Simulation summary

With PBE0-D3(BJ), we obtain for the gas-phase reaction CH3CH(CH3)OH → CH3CHCH2 + H2O an imaginary frequency of the transition state (magnitude) of 1970 1/cm, a transition-state C–H bond length for the bond being broken of 1.385 Å, a transition-state C–O bond length for the bond being broken of 1.909 Å and an O···H distance in the TS geometry (bond making) of 1.271 Å.
With ωB97M-V, we obtain for the gas-phase reaction CoCl2(tmeda) + H2 → CoHCl(tmeda) + HCl (tmeda: tetramethylethylenediamine) an imaginary frequency of the transition state (absolute value) of 380 1/cm, an interatomic distance of the breaking hydrogen-hydrogen bond in the transition structure of 1.067 Å, a length of the Co-Cl bond being cleaved at the first-order saddle point of 3.502 Å, a TS Cl-H bond distance (bond being made) of 1.517 Å and a TS Co-H bond distance (bond being made) of 1.654 Å.
With PBE0-D3(BJ), we obtain for the gas-phase reaction GaH2Et → GaH + C2H6 an imaginary frequency of the transition state (absolute value) of 854 1/cm, a length of the Ga-H bond being cleaved at the first-order saddle point of 1.557 Å, a length of the Ga-C bond being cleaved at the first-order saddle point of 2.382 Å and a TS C-H bond distance (bond being made) of 1.932 Å.
With PBE0-D3(BJ), we obtain for the gas-phase reaction GeCl3(OMe) → GeHCl3 + HCHO an imaginary frequency of the transition state (absolute value) of 644 1/cm, a length of the C-H bond being cleaved at the first-order saddle point of 1.487 Å, a length of the Ge-O bond being cleaved at the first-order saddle point of 2.106 Å and a TS Ge-H bond distance (bond being made) of 1.663 Å.
Calculations on the gas-phase reaction Rh(iPr-amd)3 + H2 → RhH(iPr-amd)2 + HiPr-amd (iPr-amd: N,N'-diisopropylacetamidinato) with PBE0-D3(BJ) yield an imaginary frequency of the transition state (absolute value) of 387 1/cm, an interatomic distance of the breaking hydrogen-hydrogen bond in the transition structure of 0.765 Å, a length of the Rh-N bond being cleaved at the first-order saddle point of 2.872 Å, a TS N-H bond distance (bond being made) of 2.069 Å and a TS Rh-H bond distance (bond being made) of 2.378 Å.
With PBE0-D3(BJ), we obtain for the gas-phase reaction V(OEt)4 + H2O → V(OH)(OEt)3 + EtOH an imaginary frequency of the transition state (absolute value) of 974 1/cm, a length of the O-H bond being cleaved at the first-order saddle point of 1.210 Å, a length of the V-O bond being cleaved at the first-order saddle point of 1.983 Å, a TS O-H bond distance (bond being made) of 1.192 Å and a TS V-O bond distance (bond being made) of 2.034 Å.
Calculations on the gas-phase reaction WO2F2 + NH3 → WO2F(NH2) + HF with PBE0-D3(BJ) yield an imaginary frequency of the transition state (absolute value) of 156 1/cm, a length of the N-H bond being cleaved at the first-order saddle point of 1.504 Å, a length of the W-F bond being cleaved at the first-order saddle point of 2.415 Å, a TS F-H bond distance (bond being made) of 1.010 Å and a TS W-N bond distance (bond being made) of 2.041 Å.
Calculations on the gas-phase reaction ZnH(OSiMe3) → Zn + SiMe3(OH) with PBE0-D3(BJ) yield an imaginary frequency of the transition state (absolute value) of 1183 1/cm, a length of the Zn-H bond being cleaved at the first-order saddle point of 1.600 Å, a length of the Zn-O bond being cleaved at the first-order saddle point of 1.933 Å and a TS O-H bond distance (bond being made) of 1.647 Å.
Calculations on the gas-phase reaction Ge(OtBu)4 + H2S → Ge(OtBu)3(SH) + tBuOH with PBE0-D3(BJ) yield an imaginary frequency of the transition state (absolute value) of 153 1/cm, a length of the S-H bond being cleaved at the first-order saddle point of 1.782 Å, a length of the Ge-O bond being cleaved at the first-order saddle point of 1.908 Å, a TS O-H bond distance (bond being made) of 1.073 Å and a TS Ge-S bond distance (bond being made) of 2.874 Å.
With ωB97M-V, we obtain for the gas-phase reaction Zr(vinyl)4 → ZrH(vinyl)3 + C2H2 an imaginary frequency of the transition state (absolute value) of 173 1/cm, a length of the C-H bond being cleaved at the first-order saddle point of 2.039 Å, a length of the Zr-C bond being cleaved at the first-order saddle point of 2.515 Å and a TS Zr-H bond distance (bond being made) of 1.867 Å.
With PBE0-D3(BJ), we obtain for the gas-phase reaction TiCl3(NEtMe) → TiHCl3 + MeN=CHMe an imaginary frequency of the transition state (absolute value) of 302 1/cm, a length of the C-H bond being cleaved at the first-order saddle point of 2.007 Å, a length of the Ti-N bond being cleaved at the first-order saddle point of 2.201 Å and a TS Ti-H bond distance (bond being made) of 1.699 Å.
With PBE0-D3(BJ), we obtain for the gas-phase reaction RhHF2 → RhF + HF an imaginary frequency of the transition state (absolute value) of 1096 1/cm, a length of the Rh-H bond being cleaved at the first-order saddle point of 1.593 Å, a length of the Rh-F bond being cleaved at the first-order saddle point of 2.000 Å and a TS F-H bond distance (bond being made) of 1.296 Å.
Calculations on the gas-phase reaction As(OtBu)3 → As(OH)(OtBu)2 + Me2C=CH2 with PBE0-D3(BJ) yield an imaginary frequency of the transition state (absolute value) of 1303 1/cm, a length of the C-H bond being cleaved at the first-order saddle point of 1.241 Å, a length of the O-C bond being cleaved at the first-order saddle point of 2.239 Å and a TS O-H bond distance (bond being made) of 1.440 Å.
Calculations on the gas-phase reaction PH2(NEt2) → PH2(NHEt) + C2H4 with PBE0-D3(BJ) yield an imaginary frequency of the transition state (absolute value) of 1061 1/cm, a length of the C-H bond being cleaved at the first-order saddle point of 1.724 Å, a length of the N-C bond being cleaved at the first-order saddle point of 1.606 Å and a TS N-H bond distance (bond being made) of 1.138 Å.
With PBE0-D3(BJ), we obtain for the gas-phase reaction Sn(hmds)2 + H2O → Sn(hmds)(OH) + SiMe3(NHSiMe3) (hmds: bis(trimethylsilyl)amido) an imaginary frequency of the transition state (absolute value) of 933 1/cm, a length of the O-H bond being cleaved at the first-order saddle point of 1.161 Å, a length of the Sn-N bond being cleaved at the first-order saddle point of 2.331 Å, a TS N-H bond distance (bond being made) of 1.360 Å and a TS Sn-O bond distance (bond being made) of 2.227 Å.
With PBE0-D3(BJ), we obtain for the gas-phase reaction BMe2(OMe) → BHMe2 + HCHO an imaginary frequency of the transition state (absolute value) of 267 1/cm, a length of the C-H bond being cleaved at the first-order saddle point of 1.973 Å, a length of the B-O bond being cleaved at the first-order saddle point of 2.079 Å and a TS B-H bond distance (bond being made) of 1.234 Å.